According to r²SCAN, the Al_La–Ge_La complex in hexagonal lanthanum oxide (charge -3, at a 4-fold site of O, C1 symmetry, local vibrational mode: the 4th highest of 4) has a KE(defect Al)/KE(mode) of 0.30, a mode kinetic energy fraction on O at 1.80 Å from the defect Al atom (higher value of 2 such neighbors) of 0.28, a fractional contribution to the mode's kinetic energy from the smaller contributor of 2 oxygen atoms 1.80 Å from the defect's aluminum of 0.17, a fractional contribution to the kinetic energy of the mode from one oxygen atom located 1.79 Å from the defect aluminum of 0.09, a fractional contribution to the kinetic energy of the mode from one oxygen atom located 1.75 Å from the defect aluminum of 0.03 and an inclination to the c axis of the motion of the aluminum atom in the defect of 35 °. At the r²SCAN level, N on O's site next to Zn on Cu's site in Cu2O [Pn-3m] (charge 0, C3v symmetry, local vibrational mode: the 2nd highest of 2, 2-fold degenerate) shows a KE(defect N)/KE(mode) of 0.77, a higher of the kinetic energy distribution (KED) fractions for the 2 copper atoms 1.82 Å from the defect's nitrogen of 0.06, a fraction of the mode's kinetic energy on a Cu atom 1.81 Å from the defect's N atom of 0.06 and a lower of the kinetic energy distribution (KED) fractions for the 2 copper atoms 1.82 Å from the defect's nitrogen of 0.06. According to r²SCAN, S_Sb in GaSb (gallium antimonide) (charge +1, Td symmetry, local vibrational mode: the only one, mostly of atoms other than the defect's S, in a phonon gap) has a higher of the kinetic energy distribution (KED) fractions for the 2 gallium atoms 2.56 Å from the defect's sulfur of 0.16, a higher of the kinetic energy distribution (KED) fractions for the 2 gallium atoms 2.55 Å from the defect's sulfur of 0.14, a lower of the kinetic energy distribution (KED) fractions for the 2 gallium atoms 2.55 Å from the defect's sulfur of 0.14 and a lower of the kinetic energy distribution (KED) fractions for the 2 gallium atoms 2.56 Å from the defect's sulfur of 0.13. At the r²SCAN level, the Oᵢ–Oᵢ complex in beta-gallium oxide [No. 12] (charge 0, at a 3-fold site of O, C1 but nearly Cs symmetry, local vibrational mode: the highest of 2, mainly a stretch of O-O) shows a mode kinetic energy fraction on O at 1.47 Å from the defect's O of 0.53 and a KE(O)/KE(mode) for one of the defect's two O atoms of 0.42. At the r²SCAN level, the P_In–P_In complex in InP (indium phosphide) (charge -2, C1 symmetry, local vibrational mode: the 9th highest of 10 found about its light atoms, shared by the defect's P and P, in a phonon gap) (remark: further local modes may be missing) shows a fractional contribution to the mode's kinetic energy from the defect's other phosphorus atom of 0.33, a KE(P)/KE(mode) for one of the defect's two P atoms of 0.21, an E_kin(atom)/E_kin(mode) for one P at 2.17 Å from the defect P of 0.17, an E_kin(atom)/E_kin(mode) for one P at 2.25 Å from the defect P of 0.08, a fraction of the mode's kinetic energy on a nearby In atom of 0.07 and an angular deviation from ⟨111⟩ of the motion of the other atom of the defect's phosphorus pair of 17 °. According to r²SCAN, the Si_Hf–Zr_Hf complex in polar orthorhombic hafnium oxide [No. 29] (charge -1, C1 symmetry, local vibrational mode: the only one, mainly a stretch of O-Si) (remark: may lie within the host's longitudinal optical band) has a fractional contribution to the kinetic energy of the mode from one oxygen atom located 1.68 Å from the defect silicon of 0.62 and a KE(defect Si)/KE(mode) of 0.19. According to r²SCAN, Al on Ge's site next to interstitial H in rutile GeO2 [P42/mnm] (charge 0, C1 symmetry, local vibrational mode: the 4th highest of 4, in a phonon gap) (remark: may lie within the host's longitudinal optical band) has a fractional contribution to the kinetic energy of the mode from one oxygen atom located 1.89 Å from the defect aluminum of 0.02 and an inclination to the c axis of the motion of the aluminum atom in the defect of 27 °. At the r²SCAN level, P on Si's site next to interstitial N in 4H-SiC [P63mc] (4H polytype, charge +1, C1 symmetry, local vibrational mode: the 4th highest of 4, in a phonon gap) shows a KE(defect N)/KE(mode) of 0.15, a fraction of the mode's kinetic energy on a C atom 1.36 Å from the defect's N atom of 0.13, a fraction of the mode's kinetic energy on a C atom 1.82 Å from the defect's P atom of 0.11, a fraction of the mode's kinetic energy on a nearby C atom of 0.09, a fraction of the mode's kinetic energy on a Si atom 1.70 Å from the defect's N atom of 0.09 and a fraction of the mode's kinetic energy on a Si atom 1.72 Å from the defect's N atom of 0.08. According to r²SCAN, B on Ge's site next to P on Ge's site in zinc-blende SiGe [F-43m] (an ordered alloy, charge 0, Cs symmetry, local vibrational mode: the 5th highest of 10) has a KE(defect P)/KE(mode) of 0.23, a fraction of the mode's kinetic energy on a Si atom 2.39 Å from the defect's P atom of 0.11, a higher of the kinetic energy distribution (KED) fractions for the 2 silicon atoms 2.36 Å from the defect's phosphorus of 0.11, a lower of the kinetic energy distribution (KED) fractions for the 2 silicon atoms 2.36 Å from the defect's phosphorus of 0.11, a fraction of the mode's kinetic energy on a Si atom 2.10 Å from the defect's B atom of 0.04 and an angle between ⟨110⟩ and the displacement of the defect P atom of 1 °. According to r²SCAN, the C_Al–La_Al complex in corundum (alumina) (charge +1, C1 symmetry, local vibrational mode: the highest of 3) has a KE(defect C)/KE(mode) of 0.74, a fractional contribution to the kinetic energy of the mode from one oxygen atom located 1.28 Å from the defect carbon of 0.17, a fractional contribution to the kinetic energy of the mode from one oxygen atom located 1.30 Å from the defect carbon of 0.05 and an inclination to the c axis of the motion of the carbon atom in the defect of 89 °. At the r²SCAN level, the N_O–Hᵢ complex in MgO (magnesium oxide) (charge +1, Cs but nearly C3v symmetry, local vibrational mode: the 2nd highest of 3, a bend or wag of H across its bond to N) shows a KE(defect H)/KE(mode) of 0.94, a fraction of the mode's kinetic energy on a Mg atom 1.88 Å from the defect's H atom of 0.03 and an angle between ⟨111⟩ and the displacement of the defect H atom of 18 °. At the r²SCAN level, the Mo_W–P_Se complex in 2H-tungsten diselenide (2H polytype, at the measured lattice, charge 0, Cs symmetry, local vibrational mode: the highest of 3, mainly a stretch of Mo-P) shows a KE(defect P)/KE(mode) of 0.70, a fraction of the mode's kinetic energy on a Mo atom 2.40 Å from the defect's P atom of 0.24 and an inclination to the c axis of the motion of the phosphorus atom in the defect of 37 °.